First-principles data

reaction Al(CH3CH(CH2)CH3)2(iPr-amd)* → Al(CH3CH(CH2)CH3)2* + iPr-amd* on Al/Ni-terminated NiAl(110), iPr-amd: N,N'-diisopropylacetamidinate
functional: optB88-vdW//rev-vdW-DF2
remark: the same calculation in rev-vdW-DF2 missed its lab check; a much lower path may exist; only an estimate, as no saddle converged
activation barrier from the adsorbed reactant: 1.53 eV
energy of the transition state relative to the gas-phase reactant: 0.19 eV

loss of one H atom from adsorbed CH3CH2CH2 to the Ir(111) surface, leaving CH3CHCH2* and H*
functional: optB88-vdW//rev-vdW-DF2
remark: the same calculation in rev-vdW-DF2 missed its lab check
activation barrier from the adsorbed reactant: 0.46 eV

CH2CC(a) → CHCC(a) + H(a) on RhAl(110)-Al/Rh
functional: rev-vdW-DF2
remark: this method missed its lab check
activation barrier from the adsorbed reactant: 1.10 eV

SiBr3CH3* → SiBr3* + CH3* on Si-terminated C54-TiSi2(111)
functional: RPBE//rev-vdW-DF2
remark: the reactant is unbound in this method, so this means little
activation barrier from the adsorbed reactant: 1.82 eV

Ta(NH)F(ads) → TaNF(ads) + H(ads) on ε-TaN(10-11) (N termination)
functional: RPBE//rev-vdW-DF2
activation barrier from the adsorbed reactant: 0.88 eV

elementary step SiHF2* + * → SiF2* + H* on NbSi2(10-12) with Si termination
functional: rev-vdW-DF2
remark: this method missed its lab check
activation barrier from the adsorbed reactant: 0.31 eV

reaction Me-amd* → CH3CNCH3* + CH3N* on Ni/Si-terminated NiSi(111), Me-amd: N,N'-dimethylacetamidinate
functional: r2SCAN+rVV10//rev-vdW-DF2
remark: the same calculation in rev-vdW-DF2 missed its lab check
activation barrier from the adsorbed reactant: 0.49 eV

elementary step AlBrI3* + * → AlBrI2* + I* on Al3Ti(110) with Al termination
functional: RPBE//rev-vdW-DF2
activation barrier from the adsorbed reactant: 0.71 eV

the reaction cyclo[CH2CH2CH2CH2CH2CH2]* → cyclo[CH2CH2CH2CH2CH2CH]* + H* on Mo(110)
functional: rev-vdW-DF2
remark: this method missed its lab check
activation barrier from the adsorbed reactant: 0.68 eV
energy of the transition state relative to the gas-phase reactant: 0.05 eV

reaction AlH(CH3)2* → Al(CH3)2* + H* on Al-terminated θ-CuAl2(001) precovered with 2.2 acac per nm², 1.83 nm² cell, acac: acetylacetonate
functional: RPBE//rev-vdW-DF2
remark: the surface itself rearranges; the layer rearranges into a lower form than its reference; the layer has a lower arrangement that the search missed; counts from the reactant's rearranged layer
activation barrier from the adsorbed reactant: 0.47 eV

the reaction Ru(cyclo[CCHCHCHCHCH])(chd)* → Ru(chd)* + cyclo[CCHCHCHCHCH]* on Ru/Si-terminated CsCl-type RuSi(110), chd: 1,3-cyclohexadiene
functional: RPBE//rev-vdW-DF2
activation barrier from the adsorbed reactant: 0.56 eV

breakdown of Ti(C6H6)(NH3) already adsorbed on N/Ti-terminated TiN(100) into Ti(NH3)* and C6H6*
functional: RPBE//rev-vdW-DF2
activation barrier from the adsorbed reactant: 1.45 eV

the reaction SiF2CH3* → SiFCH3* + F* on Si-terminated Mo3Si(110)
functional: r2SCAN+rVV10//rev-vdW-DF2
remark: the same calculation in rev-vdW-DF2 missed its lab check
activation barrier from the adsorbed reactant: 0.39 eV

the reaction CH3CH2OH* → CH2CH2OH* + H* on Co(0001)
functional: rev-vdW-DF2
remark: this method missed its lab check
activation barrier from the adsorbed reactant: 0.83 eV
energy of the transition state relative to the gas-phase reactant: 0.19 eV

the reaction cyclo[CH(SiI)CHCHCHCH]* → cyclo[CH(Si)CHCHCHCH]* + I* on Si-terminated TiSi(210) (axes b < c < a)
functional: optB88-vdW//rev-vdW-DF2
remark: the same calculation in rev-vdW-DF2 missed its lab check
activation barrier from the adsorbed reactant: 0.84 eV

the reaction N2* → 2 N* on Rh(111) precovered with 11.9 F per nm², 1.01 nm² cell
functional: r2SCAN+rVV10//rev-vdW-DF2
remark: the same calculation in rev-vdW-DF2 missed its lab check on clean surfaces' barriers; the layer rearranges into a higher form than its reference, and a lower one may exist; the slab's lower magnetic state isn't used
activation barrier from the adsorbed reactant: 4.58 eV
reverse activation barrier from the separately adsorbed products: 3.15 eV
energy of the transition state relative to the gas-phase reactant: 3.95 eV
energy of the transition state less that on the clean surface, both relative to the gas: 2.50 eV